Calculations on LaPtZn2Si (Imm2) with r2SCAN yield an unscreened free-carrier plasma energy ħω_p of 4.88 eV, a minimum unscreened plasma energy over polarizations of 4.58 eV, a lowest-energy plasmon of 14.03 eV, a plasmonic quality factor −ε1/ε2 at 633 nm of 0.40, an αs (opaque sample) of 41 % and a visible light transmittance of a 10 nm film of 35 %.
Calculations on BaGeSe3 (#12) with r²SCAN+rVV10 yield a mean Bader charge on barium atoms of 1.51 e, a mean Bader charge on germanium atoms of 1.04 e and a mean Bader charge on selenium atoms of -0.85 e.
Calculations on Sc2ZrAg6 (#12) with r2SCAN yield an unscreened plasma frequency of 2.54 eV, a √⟨v_F²⟩ of 3.24 ×10⁵ m/s, a product of resistivity and mean free path of 27.1 ×10⁻¹⁶ Ω m², a ħω_p,min of 1.92 eV, a maximum plasma frequency of 2.91 eV and a ρλ product along the best axis of 20.9 ×10⁻¹⁶ Ω m².
With r2SCAN, we obtain for HfZr2Ir2CuAl3 (Amm2) a DOS at EF of 0.27 per eV per atom.
Calculations on CaYPd5Ge2 (#123) with r2SCAN yield a ratio of absorption cross-section to particle volume for a small sphere suspended in water at wavelengths of 400 to 700 nm of 23 μm²/μm³ and a ratio of absorption cross-section to particle volume for a small sphere suspended in water at wavelengths of 700 to 1350 nm of 4.8 μm²/μm³.
With r2SCAN, we obtain for Sc4SnGeN (#63) a number of electrons in occupied 4s states per Ge atom of 1.5, a barycentre of the filled part of the Ge 4s band referenced to the Fermi energy of -8.72 eV, a number of electrons in occupied 4p states per Ge atom of 3.5, a barycentre of the filled part of the Ge 4p band referenced to the Fermi energy of -2.40 eV, a number of electrons in occupied 2p states per N atom of 4.2 and a barycentre of the filled part of the N 2p band referenced to the Fermi energy of -4.68 eV.
Calculations on Tl2MnCl4 (P21/m) with r²SCAN+U+rVV10 yield a mean combined spin moment of each Mn atom and the polarization it induces of 5 Bohr magnetons.
Calculations on LaAu5Ga2 (Immm) with r2SCAN yield a number of electrons in occupied 4s states per Ga atom of 1.3, a barycentre of the filled part of the Ga 4s band referenced to the Fermi energy of -6.88 eV, a number of electrons in occupied 4p states per Ga atom of 2.5 and a barycentre of the filled part of the Ga 4p band referenced to the Fermi energy of -3.49 eV.
With r²SCAN+rVV10, we obtain for the 121Sb Mössbauer spectrum of Sr4SbSe2 (Cmcm) an antimony isomer shift referenced to InSb of 1.30 mm/s, a Sb quadrupole coupling constant of 6.13 mm/s, an antimony electric field gradient (Vzz) of -14.0 ×10²¹ V/m² and a ηQ(Sb) of 0.78.
With r2SCAN, we obtain for Ba2Sr3Ca2 (#12) a barium electric field gradient (Vzz) of 2.45 ×10²¹ V/m², a ηQ(Ba) of 0.71, a size of the Ba NMR quadrupolar coupling CQ of 14.0 MHz, a frequency of the uppermost Ba NQR line of 7.57 MHz, a calcium electric field gradient (Vzz) of 0.18 ×10²¹ V/m² and a ηQ(Ca) of 0.22.
Calculations on EuZn2Ge2 (#139) with r2SCAN yield a mean Bader charge on europium atoms of 1.32 e, a mean Bader charge on zinc atoms of 0.13 e and a mean Bader charge on germanium atoms of -0.80 e.
Calculations on Ca2Au6Zn9 (#191) with r2SCAN yield a mean Bader charge on calcium atoms of 1.43 e, a mean Bader charge on gold atoms of -0.82 e and a mean Bader charge on zinc atoms of 0.23 e.